Computed values

At the r²SCAN level, LaY2Si6 in P6/mmm, No. 191 shows a shortest Si–Si distance of 2.31 Å, a shortest Y–Si bond length of 3.13 Å and a shortest La–Si bond length of 3.16 Å. According to r²SCAN, Na2AgCuF8 in P-1, No. 2 has a shortest Cu–F bond length of 1.76 Å, a shortest Ag–F bond length of 1.92 Å and a shortest Na–F bond length of 2.26 Å. At the r²SCAN level, Sr3Al2TiO8 in P-3m1, No. 164 shows a shortest Al–O bond length of 1.69 Å, a shortest Ti–O bond length of 1.96 Å and a shortest Sr–O bond length of 2.27 Å. At the r²SCAN level, ordered MoAs1.5P0.5 in Cm, No. 8 shows a shortest As–P bond length of 2.36 Å, a shortest Mo–P bond length of 2.49 Å and a shortest Mo–As bond length of 2.57 Å. At the r²SCAN level, RbPaWO6 in Imma, No. 74 shows a shortest W–O bond length of 1.91 Å, a shortest Pa–O bond length of 2.14 Å and a shortest Rb–O bond length of 3.28 Å. According to r²SCAN, CoRu3Al4 in I4/mmm, No. 139 has a shortest Co–Al bond length of 2.54 Å and a shortest Ru–Al bond length of 2.54 Å. At the r2SCAN+rVV10 level, InNbCl6 in C2/m, No. 12 shows a shortest Nb–Cl bond length of 2.36 Å and a shortest In–Cl bond length of 3.35 Å. At the r²SCAN level, Sr2AuUS5 in Cmc21, No. 36 shows a shortest Au–S bond length of 2.39 Å, a shortest U–S bond length of 2.61 Å and a shortest Sr–S bond length of 2.95 Å.